Compound  Space group  System  Functional  Remark  Result
non-crystalline In-Ga oxide of metal composition In:Ga = 2:1  -  O atom (neighbours In at 2.02 Å (which has 5 O), In at 2.05 Å (5 O), In at 2.19 Å (6 O); 2.14 Å from the defect) at an O vacancy (charge +2; the missing O was bonded to 4 In; nearest metals In at 2.3 Å, In at 2.3 Å, In at 2.5 Å, In at 2.7 Å and Ga at 3.8 Å), spectral broadening 1 eV, measured ZnO peak used as the energy calibration standard  LAK with a full core hole on r2SCAN geometries  such values missed their lab check; a learned potential made the glass  oxygen K-edge XAS onset (0.25 Mb cross-section threshold) 531.26 eV; center of gravity of the O K-edge absorption from 528 to 548 eV 538.39 eV; O K-edge XANES peak energy (peak 1 of 3) 533.2 eV; O K-edge NEXAFS peak energy (2nd peak out of 3) 536.5 eV; energy of the 3rd of 3 peaks in the O K-edge XAS spectrum 541.7 eV
HCHO(a) → CH2(a) + O(a) on the Mo(110) surface with a preadsorbed bromine density of 6.2 atoms/nm²  -  periodic surface cell of 1.12 square nanometres  rev-vdW-DF2  this method missed its lab check on clean surfaces' barriers  activation energy from the adsorbed reactant 0.35 eV; reverse barrier height, E_b,rev, from products at infinite separation on the surface 2.14 eV; ΔE_TS relative to the clean surface (gas-phase reference for both) 0.58 eV
silicon carbodiimide nitride  Aea2, no. 41  Pb-for-C substitution (Pb_C)  DD-RSH-CAM  spin-orbit coupling matters here, and is left out; a lower state may be missing; a charge may not be stable; the carriers may be the host's own  transition level (3-/4-) above E_v 6.84 eV; transition level (3-/4-) below E_c 0.62 eV
a-InGaZnO4 with 6.9 surface OH sites per nm²  -  band of the Ga-O stretch of O bonded to Ga and Mo (mixed with the Mo-O stretch of O bonded to Ga and Mo; one mode per cell) at the reacting site before the step O-H* + O-MoO2Cl* → (O)2MoO2* + HCl (earlier: MoO2Cl2 binds at O-H and loses Cl as HCl), slab model with a cell area of 1.2 nm²  rev-vdW-DF2  one small patch, and a learned potential made the glass  bond length averaged over the stretching bonds 1.846 Å
monoclinic zirconium(IV) oxide  -  Sr-for-Zr substitution (Sr_Zr), charge -1, spin 1/2, about C1 symmetry, nucleus: Zr with 7 O at 2.03 to 2.44 Å, 2.04 Å from the atom with the most spin  DD-PBE0 on HSE06 geometries  this charge is never the stable one; the isotropic part lacks core polarization  ⁹¹Zr dipolar hyperfine term T (A∥ = a_iso + 2T) 0.75 MHz
GaSb  F-43m  interstitial F at the Sb core of the 30° Shockley partial, Burgers vector 1/6⟨112⟩, line along ⟨110⟩, glide plane (111), core structure: glide set, with its core atoms paired along the line, one defect per 17.3 Å of line  r²SCAN  -  nearest-neighbour distance of F in the bulk, charge state -1 2.02 Å; Löwdin atomic charge on F in the bulk (q = -1) -0.56 e
trimolybdenum silicide  Pm-3n, no. 223  Re-for-Mo substitution (Re_Mo), rich limits from the elemental reference phases or the onset of spontaneous vacancy formation, neglecting secondary compound phases  optB86b-vdW on r2SCAN geometries  not checked against measurements  Re impurity formation energy in the Mo-rich limit, referenced to bulk Re 0.47 eV; Re impurity formation energy in the Si-rich limit, referenced to bulk Re 0.07 eV
bare monoclinic-phase HfO2 (001) substrate  -  surface O atom (bonded to Hf, and to O of the adsorbate; 0.3 Å above the adsorbate-free surface's top heavy atom) beside intact adsorbed O3, surface concentration Γ = 0.95 nm⁻²  r2SCAN on r2SCAN+rVV10 geometries  the surface is metastable, as it has a lower form; at best metastable, as a reacted form is lower; a bond of the surface opens  ground-state Bader charge of O -0.66 e
non-crystalline Ga-Zn oxide of metal composition Ga:Zn = 1:2  -  O atom (bonded to 4 Zn; to 5 Zn without the defect; 2.89 Å from the defect) at an O vacancy (charge +2; the missing O was bonded to 1 Ga and 3 Zn; nearest metals Ga at 2.1 Å, Zn at 2.4 Å, Zn at 2.4 Å, Zn at 2.6 Å and Zn at 3.3 Å)  HSE06 on r2SCAN geometries  such values missed their lab check; a learned potential made the glass; includes a lasting rearrangement of the glass  oxygen-17 quadrupolar coupling C_Q 2.48 MHz
bixbyite In2O3  Ia-3  K on In's site, on the 8a site with 6 O neighbours at a mean 2.18 Å, in the growth that favours it most, with chemical potentials relative to the elements of -2.09 eV for K and -2.98 eV for In  r2SCAN with HSE06 band edges  not checked against measurements  defect formation energy ΔH_D,q (q = +1, E_F = E_V) 3.96 eV
β-Si3N4(10-10) with 4.5 NH2 and 4.5 NH per nm², after replacing 1.5 NH2 per nm² by Cl  -  1.32 nm² cell  r2SCAN+rVV10  -  shift of the vacuum level from the unmodified surface, relative to the potential deep in the slab 0.60 eV
Cu(111) surface, bare before 9.1 Cl per nm² were added  -  one impact of a neutral 15 eV Ar atom, 0° incidence, targeted 0.1 Å from the center of the widest gap between the uppermost atoms, passing 0.09 Å from Cu at −0.5 Å and 1.39 Å from Cu at −2.5 Å relative to the top, 0 K slab  r2SCAN molecular dynamics  one trajectory, not a mean  Ar projectile depth at deepest penetration (from the topmost host atom, positive downward) -0.85 Å; distance of closest approach between the projectile and any Cl atom 3.17 Å; distance of closest approach between the projectile and any Cu atom 1.49 Å; highest recoil energy among the slab's copper atoms 10.01 eV; highest recoil energy among the slab's chlorine atoms 0.02 eV